{"compound": "SiMe3F adsorbed on bare α-Al2O3(0001)", "system": "coverage 0.73 per nm², reacted: split into SiC2H6F (on Al and O) and CH3 (on Al), 1 Si-C bond opened", "method": "HSE06-D3//r²SCAN+rVV10", "remark": "not checked against measurements; other products may be lower", "reactive adsorption energy from the gas (negative if exothermic) [eV]": -1.70}
{"compound": "initially bare bixbyite-type Y2O3(111) after O → 2 Cl exchange at 1.5 O sites per nm²", "system": "in-plane supercell area: 1.94 nm2", "method": "r²SCAN+rVV10", "vacuum potential energy step change from the unmodified surface, relative to the deep-slab potential [eV]": 0.94}
{"compound": "cubic AlSb (aluminum antimonide)", "space_group": "F-43m", "system": "Sb-site Ge at the (111) ISF, net charge -1 e", "method": "PBEsol on rescaled r²SCAN geometries (VASP)", "remark": "not checked against measurements; uncertain by about 0.005 eV from the potential step across the fault", "dopant segregation energy at the site closest to the fault plane, taken from the side of the polar fault with the lower dopant energy, negative values meaning segregation is favored [eV]": 0.031, "dopant segregation energy at the most favorable site near the fault, taken from the side of the polar fault with the lower dopant energy, negative values meaning segregation is favored [eV]": 0.010}
{"compound": "amorphous InGaZnO4 of low density (4.75 g/cm³)", "system": "O atom (bonded to 2 In and 1 Ga at 1.90 to 2.12 Å), defect-free, quenched sample 4", "method": "r²SCAN", "remark": "such values missed their lab check; a learned potential made the glass", "C_Q(¹⁷O) [MHz]": 5.68, "asymmetry parameter η of the electric field gradient tensor": 0.21}
{"compound": "bare Cu(111) surface", "system": "ordered monolayer of the alcohol C8H18O (R-OH → RO* + ½ H2, R = octyl), grafting density 4.55 molecules/nm², 1 per simulation cell", "method": "optB88-vdW on rev-vdW-DF2 geometries", "remark": "not checked against measurements", "monolayer formation energy per molecule from the uncoated substrate and the vapor (negative values favorable) [eV]": -1.11}
{"compound": "exchange reaction TiBr4(g) + BH3(g) → TiHBr3(g) + BH2Br(g)", "method": "ωB97X-D3(BJ)", "length of the reacting Ti–Br bond in the first reactant [Å]": 2.30, "Mayer's bond order for the reacting titanium-bromine bond in the first-listed reactant": 1.24, "Hirshfeld charge q_Ti in reactant 1 [e]": 0.30, "reacting B-H bond distance in reactant 2 [Å]": 1.20, "Mayer bond order of the reacting B-H bond in the second reactant": 0.98, "q_Hirshfeld(B) in reactant 2 [e]": 0.18}
{"compound": "Mo/N-terminated β-Mo2N(001) with adsorbed Mo(NH)Br2", "method": "rev-vdW-DF2", "remark": "this method missed its lab check; some starts fell apart, so it may be short-lived", "E_form using solid Mo and HBr, NH3 and H2 gases as references [eV]": -3.49}
{"compound": "amorphous oxide of In and Zn in the atomic ratio 1:3", "system": "Zn atom (bonded to 4 O; 3.31 Å from the defect) at interstitial H (charge -1; as H on metal; nearest metals Zn at 1.7 Å, Zn at 1.8 Å, Zn at 2.5 Å, Zn at 2.6 Å and Zn at 3.0 Å)", "method": "HSE06 on r²SCAN geometries", "remark": "such values missed their lab check; a learned potential made the glass; usually not the lowest form at this charge; includes a lasting rearrangement of the glass", "⁶⁷Zn NQCC (C_Q) [MHz]": 26.2}
{"compound": "Mo(110)-(2×1)-O (0.5 ML, threefold hollow sites) after adsorption of 7.2 F atoms/nm²", "system": "removal of one surface atom as Mo(g), in-plane supercell area: 1.12 nm2", "method": "r²SCAN+rVV10", "remark": "not checked against measurements; a rebuilt layer, which a real surface needn't reach; an upper bound", "ΔE_removal at the most favorable site found, with any ligands drawn from the surface [eV]": 7.01}
{"compound": "otherwise clean Si(001)-2×1", "system": "reaction BH2* → BH* + H* (decomposition of an adsorbed fragment; the group's H moves to a surface Si atom that is three or more bonds from its site, and its B atom bonds to a surface Si atom that is two bonds from its site) at the two atoms of one dimer (Si-BH2 and Si-H), 2.36 nm² cell", "method": "r²SCAN+rVV10", "remark": "not checked against measurements; a bare dimer is flat rather than buckled in some state; the surface rearranged as it relaxed", "reaction energy [eV]": -0.60, "energy of reaction to the product, lowest-energy site found [eV]": -0.77}
{"compound": "reaction iPr-amd* → CH3CH(CH2)NC(CH3)NCH(CH3)CH3* + H* on Al/Co-terminated CoAl(110)", "system": "iPr-amd: N,N'-diisopropylacetamidinate", "method": "harmonic transition-state theory on RPBE//rev-vdW-DF2", "remark": "the program warned about an electronic state", "log10(k_f/s⁻¹) at 200 °C": 9.7, "log10(k_f/s⁻¹) at 300 °C": 10.3, "log10(k_f/s⁻¹) at 400 °C": 10.7, "log10 of the reverse reaction rate per site in s⁻¹ at unit coverages and 300 °C": 4.2}
{"compound": "amorphous In-Ga-Zn oxide (In:Ga:Zn = 1:2:1)", "system": "In atom (neighbours O at 2.09, 2.14, 2.14 and 2.14 Å; nearest metal Ga at 3.13 Å; 1.73 Å from the defect) with the most spin in its sphere at an O vacancy holding one H (charge 0; as H on metal; the missing O was bonded to 1 In and 2 Ga; nearest metals In at 1.7 Å, Ga at 1.8 Å, In at 2.7 Å, Ga at 2.8 Å and Ga at 3.3 Å)", "method": "r²SCAN", "remark": "not checked against measurements; a learned potential made the glass; it may ionize in a larger cell; this method's Ga and In couplings were 30 to 70% too small in two measured radicals; the isotropic part lacks core polarization; this form is never the stable one in HSE06", "isotropic hyperfine interaction with the indium-115 nucleus [MHz]": 2163, "smallest-magnitude principal value of the ¹¹⁵In hyperfine tensor [MHz]": 2106, "middle eigenvalue of the In-115 hyperfine matrix (ordered by magnitude) [MHz]": 2108, "principal ¹¹⁵In hyperfine coupling constant of greatest magnitude [MHz]": 2277}
{"compound": "gas-phase reaction GeMe4 + H2O → GeMe3(OH) + CH4", "method": "PBE0-D3(BJ)", "remark": "not checked against measurements; the barrier from the reactants' complex may be much higher", "single-step enthalpy barrier at 298 K from separated reactants [kJ mol⁻¹]": 196.8, "entropy of activation at 298 K and 1 bar (elementary step, from separated reactants) [J/(mol K)]": -132}
{"compound": "GaAs (gallium arsenide)", "system": "Si_As-N_As, charge -1, atom: Si with 4 Ga at 2.37 to 2.42 Å, part of the defect", "method": "r²SCAN", "Si Bader charge q (ground state) [e]": -0.11}
{"compound": "gas-phase dissociation Ta(NtBu)H2⁻ → Ta(NtBu)H + H⁻", "method": "ωB97M-V//ωB97X-D3(BJ)", "remark": "not checked against measurements; a ground state's spin is unsure; spin-contaminated; lacks the spin-orbit correction", "energy of dissociation at 0 K [eV]": 3.49}
{"compound": "(2×1)-reconstructed Si0.5Ge0.5(100) surface with every dimer atom capped by a single H, after adsorbing 19.6 × 10¹⁴ O atoms/cm²", "system": "in-plane supercell area: 1.23 nm2", "method": "r²SCAN+rVV10", "remark": "a rebuilt layer, which a real surface needn't reach; one random arrangement of the alloy", "mean Bader charge of lifted surface Si bonded to 3 O from the added atoms, before modification [e]": 0.91, "mean q_Bader(Si) after modification, lifted surface Si bonded to 3 added O atoms [e]": 3.22}
{"compound": "gaseous HNSi⁻", "system": "doublet, anion of: iminosilylene", "method": "ωB97X-D3(BJ)", "remark": "more diffuse functions might bind the anion more; the ion is at best metastable", "ω_harm (mode 1 of 3, numbered by increasing wavenumber) [cm^-1]": 592, "ω_harm (mode 2 of 3, numbered by increasing wavenumber) [cm^-1]": 1015, "ω_harm (mode 3 of 3, numbered by increasing wavenumber) [cm^-1]": 3540}
{"compound": "SrMg2Pd", "space_group": "Cmcm", "system": "r2SCAN structure, axes a < c < b", "method": "HSE06 + Boltzmann transport with a constant mean free path", "remark": "the same calculation in r2SCAN missed its lab check; so anisotropic that a polycrystal's value can lie far from the mean", "1/(e·abs(mean R_H)) at 295 K [×10²² cm⁻³]": 3.54, "Hall mobility per nm of mean free path at 295 K [cm²/(V s)]": 1.13}
{"compound": "OSG network (SiCOH) of composition Si30C10O55H30 with a third as many CH3 groups as silicon atoms", "system": "reaction Si-CH3 + H2O → Si-OH + CH4 of one molecule with one Si-CH3 bond, attack on Si bonded to 3 O and 1 C, cleaving one 1.83 Å bond to C that carries 3 H and 1 Si, at 109°, 111° and 113° to that bond, site chosen for low TS energy", "method": "r²SCAN on r²SCAN+rVV10 geometries", "remark": "barely checked against measurements; the glass is a bond-switching model; probably about 0.2 eV too low, to judge by coupled cluster on molecules", "E(TS) − E(free molecule) − E(empty glass) [eV]": 1.60, "activation energy E_a from the lowest-energy pre-reaction state at the bond [eV]": 1.81}
{"compound": "cubic RhAl (rhodium aluminide)", "space_group": "Pm-3m", "system": "C_i, minimum-energy position, 2 Al and 4 Rh around C, diamond as the C reservoir", "method": "RPBE on rescaled r²SCAN geometries", "remark": "not checked against measurements", "E_sol (no ZPE) [eV]": 4.02}
{"compound": "diffusion of the W self-interstitial along the (211) twin boundary in C11b WSi2", "method": "GGA-PBEsol", "remark": "not checked against measurements; the defect's lowest form includes an antisite, and might come apart; a path might leave an antisite behind; may depend on the cell's width", "migration activation energy E_a,m parallel to [1-20] [eV]": 2.67, "migration activation energy E_a,m parallel to [21-5] [eV]": 2.67, "minimum migration barrier over directions, relative to the bulk value [eV]": 1.10, "migration barrier in the easiest direction minus the bulk's, plus the segregation energy [eV]": -4.80}
{"compound": "rhombohedral lanthanum aluminate", "system": "diffusion of interstitial Na, path: the lowest for long-range travel, charge +1", "method": "HSE", "remark": "rough, as the host's stress is far from linear; not checked against measurements", "minimum eigenvalue of ΔP_ij = P_ij(saddle) − ⟨P_ij(ground state)⟩, averaged over orientations, P being the elastic dipole tensor (positive for expansion) [eV]": -11.2, "middle principal value of the elastic dipole difference between the transition state and the orientational average of the ground state, positive for expansion [eV]": -6.2, "ΔP_max, largest principal elastic dipole of the transition state after subtracting the orientation-averaged ground-state dipole (positive for dilatation of the crystal) [eV]": 24.5}
{"compound": "reaction step Ta(NH)Br(ad) → Ta(HBr)N(ad) over ε-TaN(10-11) with nitrogen termination", "method": "rev-vdW-DF2", "remark": "this method missed its lab check", "activation energy (E_a) relative to the adsorbed reactant state [eV]": 2.72}
{"compound": "gaseous SnH2Me", "system": "name: dihydrido(methyl)tin", "method": "binary-encounter-Bethe (BEB) theory on Hartree-Fock orbitals with an ωB97M-V threshold", "remark": "not checked against measurements", "k_ion (Maxwellian electrons, k_BT = 2 eV) [m³/s]": 5.2e-16, "k_ion (Maxwellian electrons, k_BT = 3 eV) [m³/s]": 3.1e-15, "k_ion (Maxwellian electrons, k_BT = 5 eV) [m³/s]": 1.6e-14, "k_ion (Maxwellian electrons, k_BT = 10 eV) [m³/s]": 7e-14}